DFT results

Ni3Al5Co4Ta2Ti2 (Cm, #8) / EAM (force field) / elastic Debye temperature θD 318.8 K
BiSnCsI5Br (Cc, #9) / PET-OMAD-S+D3(BJ) (machine-learned potential) / elastic Debye temperature θD 95.29 K
SrLi2AsH (Cmcm, #63) / DFT-r2SCAN / elastic Debye temperature θD 379.7 K
Sn4CoFe3 (Im-3m, #229) / SevenNet-0 (machine-learned potential) (remark: not the ground state) / elastic Debye temperature θD 207.1 K